Within DFT (PBEsol), the Hf-Cd-Sn compound Hf₉CdSn₂ (space group P4/mmm, #123) is found to have a formation enthalpy of -0.22 eV atom⁻¹.